formula  space group  theory  result
tetragonal B5N4Sb  I-4  PET-MAD-S 1.6+D3(BJ) (machine-learned potential)  bulk modulus 201 GPa
rhombohedral LiCaCl3  R3c  SevenNet-0 (machine-learned potential)  E_f -2.2 eV/atom
tetragonal Hf3AgCu2  P4/mmm  HSE  volume 18 Å³ per atom
orthorhombic SrCaBr4  Cmmm  PET-MAD-S 1.6 (machine-learned potential)  E_f -2.5 eV/atom